First-principles data

formula, symmetry, theory, remark, excess enthalpy over a mechanical mixture of I41/amd CuFe₂O₄ and I41/amd CoFe₂O₄ [meV per atom]
CoCuFe₄O₈, F4̄3m, PBE+U, doubtful: it includes the strain energy of another functional's geometry, 3.428